First-principles data

Neutral Al on the P site (site 2 of 6) in Al1 Ga4 In1 P6 (P3m1) (supercell size: 36 atoms) was studied in hybrid DFT (HSE06) (remark: doubtful: the moment doesn't fit the electron count, so bands are partly filled on this k-mesh), where its calculated E_LUMO − E_HOMO equals 0.000 eV, its total spin moment per cell equals 1 μB and its largest local magnetic moment (spin contribution) equals 0.091 μB.
Within DFT-PBE, Ge replacing As (6-fold site) in tantalum diarsenide (TaAs2) (C2/m) (12.5% Ge-doped) is found to have a calculated E_LUMO − E_HOMO of 0.000 eV.
N substituting for S in MoSSe (P-6m2) (25% N) was studied in PBE+D3(BJ), where its calculated E_LUMO − E_HOMO equals 0.000 eV.
A neutral Si vacancy (site 7 of 15) in GeSi15 (Cm) (48-atom cell) was studied in PW91 (remark: doubtful: the moment doesn't fit the electron count, so bands are partly filled on this k-mesh), where its calculated E_LUMO − E_HOMO equals 0.000 eV.
Cl substituting for Te (site 4 of 5) in Cd3Hg2Te5 (Cm) (1 in 15) was studied in DFT-PBE, where its calculated E_LUMO − E_HOMO equals 0.000 eV.
Within revPBE+D3, Sn replacing Al in aluminum antimonide (AlSb) (I-4m2) (-1.5% equibiaxial strain parallel to (001), Sn doping level 25%) is found to have a calculated E_LUMO − E_HOMO of 0.000 eV.
Within DFT-PBE, Hg2Zn3S2Se3 (Cm) is found to have a calculated E_LUMO − E_HOMO of 0.000 eV.
Within DFT-PBEsol, a neutral missing Te atom in Be1 O4 Te1 (I-4) (supercell size: 30 atoms) is found to have a calculated E_LUMO − E_HOMO of 1.003 eV.
Within hybrid DFT (HSE06), Co replacing Li in cubic cesium lithium molybdate (1 in every 4 substituted) is found to have a calculated E_LUMO − E_HOMO of 0.000 eV, a total spin moment per cell of 2 μB and a largest local magnetic moment (spin contribution) of 2.354 μB.
Sb replacing Zr in F2 Se1 Zr1 (P4/mmm) (1 in every 8 substituted) was studied in PBE+U, where its calculated E_LUMO − E_HOMO equals 0.000 eV.
Neutral In on the Ga site (next to 1 N) in As1 Ga1 In1 N1 (P3m1) (supercell size: 32 atoms) was studied in PBE+D3(BJ), where its calculated E_LUMO − E_HOMO equals 0.000 eV.
A neutral missing Cu atom in cuprite (cuprous oxide) (supercell size: 24 atoms) was studied in LDA+U, where its calculated E_LUMO − E_HOMO equals 0.000 eV.